DFT results

Calculations on BaSr3O8 (Pmm2) with TASK yield a computed minimum direct band gap of 4.416 eV.

With TPSS, we obtain for Y2ScInN4 (I-4m2) (remark: doubtful: it includes the strain energy of another functional's geometry) an E$_{form}$ of -1.31 eV atom⁻¹.